Simulation summary

[PET-MAD-S 1.6 (machine-learned potential)] Mo2 Ti2 V1 [R-3m, #166]: frequency of the lowest Γ-point optical mode (negative values denote imaginary frequencies) = 159.3 1/cm
[GGA-PBEsol] C1 Ta1 Ti1 [R3m, #160]: frequency of the lowest Γ-point optical mode (negative values denote imaginary frequencies) = 204.5 1/cm
[r2SCAN meta-GGA] Al1 Au6 Pd1 [I4/mmm, #139]: frequency of the lowest Γ-point optical mode (negative values denote imaginary frequencies) = 47.12 1/cm
[r2SCAN meta-GGA] Cs1 O2 Rb1 [Imm2, #44]: frequency of the lowest Γ-point optical mode (negative values denote imaginary frequencies) = 79.24 1/cm
[r2SCAN meta-GGA] Ga1 In2 La3 [P-3m1, #164], +1.5% strain applied along the [11-20] axis: frequency of the lowest Γ-point optical mode (negative values denote imaginary frequencies) = 58.71 1/cm
[GGA-PBEsol] Ge1 Ti1 V1 [I4/mmm, #139]: frequency of the lowest Γ-point optical mode (negative values denote imaginary frequencies) = 132.5 1/cm
[SevenNet-l3i5 (machine-learned potential)] Be1 Cu1 P1 [P63mc, #186]: frequency of the lowest Γ-point optical mode (negative values denote imaginary frequencies) = 20.61 1/cm
[r2SCAN meta-GGA] BaAlGaTe4 [P-42m]: frequency of the lowest Γ-point optical mode (negative values denote imaginary frequencies) = 31.26 1/cm, mean clamped-ion dielectric constant = 6.579, orientationally averaged refractive index in the long-wavelength limit = 2.565
[r2SCAN meta-GGA] Heusler HfAu2In: frequency of the lowest Γ-point optical mode (negative values denote imaginary frequencies) = 84.03 1/cm, dimensionless electron–phonon coupling λel-ph = 0.490, mean free path of electrons at 300 K = 7.233 nm
[r2SCAN meta-GGA] Al2 As5 Ga2 In1 [I-4m2, #119], +3% uniaxial deformation along [110], cell otherwise fixed: frequency of the lowest Γ-point optical mode (negative values denote imaginary frequencies) = 54.51 1/cm
[r2SCAN meta-GGA] Ta2Si (ditantalum silicide) [I4/mcm, #140], (001) biaxial strain, ε∥ = +3%, ε⊥ = 0: frequency of the lowest Γ-point optical mode (negative values denote imaginary frequencies) = 104.7 1/cm
[MACE-MPA-0 (machine-learned potential)] Ga1 Rh1 V1 [I4mm, #107]: frequency of the lowest Γ-point optical mode (negative values denote imaginary frequencies) = 128.8 1/cm
[GGA-PBEsol] VPd3Se4 [P-43m], on the lattice of VNi3Se4: frequency of the lowest Γ-point optical mode (negative values denote imaginary frequencies) = 34.97 1/cm
[r2SCAN+rVV10] Hf1 S4 Ti1 [C2/c, #15]: frequency of the lowest Γ-point optical mode (negative values denote imaginary frequencies) = 58.51 1/cm
[r2SCAN meta-GGA] As2 Ga4 In1 P3 [R3m, #160], +1.5% strain applied along the [11-20] axis: frequency of the lowest Γ-point optical mode (negative values denote imaginary frequencies) = 44.89 1/cm
[rev-vdW-DF2] V2Sn [I4/mmm]: frequency of the lowest Γ-point optical mode (negative values denote imaginary frequencies) = 173.1 1/cm